Simulation summary

Na2ZnNiO4(121) surface (space group P2/c) by r²SCAN (remark: on (121), O next to Ni, H to O) -> dissociative chemisorption energy of H2O with neighbouring fragments, using the run's exchange-correlation functional -1.24 eV
Ba2TaNbC2N2 (space group Pmma) by r²SCAN -> magnetization M 0.0 Bohr magnetons per atom
Os3Ir7Al11 (space group R3m) by r²SCAN -> average volume per atom 14 Å³/atom
InPO4 (space group Pnma) by r²SCAN -> ρ_calc 4.57 g/cm3, energy relative to competing phases 16 meV per atom, cohesive energy per atom 5.09 eV atom⁻¹ [experiment: InPO4 (Cmcm): density = 4.9 g/cm³]
RaTe (space group Cmcm) by HSE06+D3 -> magnetization M 0.0 Bohr magnetons per atom
AcAl3(131) surface (space group Cmcm) by r²SCAN -> work function 3.8 eV
ScZrRuCu (space group P4/nmm), compare: mixture by RPBE -> V_RPBE 17.76 Å³/atom, ΔEf (RPBE) -0.415 eV atom⁻¹
Cd4TaNb3O14(10-17) surface (space group R-3m) by r²SCAN -> surface energy σ 1.3 J/m^2
Zn(NH2)2 (space group I-42d) by derived from HSE06, and from the study of self-trapping (r²SCAN, with the carrier's self-interaction removed), with any spin-orbit correction -> calculated band gap (including any spin-orbit correction) minus the self-trapped hole level depth 2.41 eV
RuSn (space group P213) by r²SCAN -> G-modulus 82 GPa, Young's modulus E 211 GPa
Au2Ti8N9 (space group P-3m1) by r²SCAN -> calculated bandgap energy 0.0 eV
SrCaPd (space group Pnma) by r²SCAN -> formation energy from the elements -0.5 eV atom⁻¹
Sr2FeTiO6 (space group P4/mmm) by r²SCANh -> average volume per atom 12 Å³/atom
Na3SbO3 (space group I-43m) by r²SCAN -> self-trapped hole (STH) binding energy 0.41 eV, position of the hole polaron level relative to the valence band edge 1.08 eV
Zr5Cd2B8 (space group P-3m1) by r²SCAN -> bulk modulus B 163 GPa
CuAl3Si2O9 (space group Cm) by r²SCAN+U+rVV10 -> bulk modulus B 72 GPa